| Compound | Symmetry | System | Theory | Remark | Isotropic hf interaction constant a of ⁶⁹Ga [MHz] | Anisotropic part (A∥ − a_iso)/2 of the ⁶⁹Ga hyperfine interaction [MHz] |
|---|---|---|---|---|---|---|
| wurtzite GaN | P63mc | F on N's site next to In on Ga's site, charge +1, spin 1/2, about Cs symmetry, nucleus: Ga with 4 N at 1.93 to 1.99 Å, 5.23 Å from the atom with the most spin | PBEsol on HSE06 geometries | this charge is never the stable one; the isotropic part lacks core polarization | 30.8 | 1.66 |
| zinc-blende GaP | #216 | Cu_Ga, charge -1, spin 1/2, about C1 symmetry, nucleus: Ga with 4 P at 2.34 to 2.37 Å, 3.87 Å from the atom with the most spin | r²SCAN on HSE06 geometries | the isotropic part lacks core polarization; in a test radical the isotropic part was over 25% off the all-electron value | -28.5 | -0.93 |
| β-Ga2O3 | #12 | Mg_Ga–Cl_O, charge +1, spin 1/2, on the O site with 3 Ga at a mean 1.91 Å and the Ga site with 6 O at a mean 2.00 Å, about C1 symmetry, nucleus: Ga with 6 O at 1.93 to 2.09 Å, 2.09 Å from the atom with the most spin | DD-PBE0 on HSE06 geometries | the isotropic part lacks core polarization | -40.8 | -0.37 |
| zinc-blende GaAs | - | Sn_Ga–O_As, charge +1, spin 1/2, about C3v symmetry, nucleus: Ga with 4 As at 2.44 to 2.47 Å, 4.15 Å from the atom with the most spin, mean of 3 alike | HSE06 | this charge is never the stable one; the isotropic part lacks core polarization | 25.1 | 6.59 |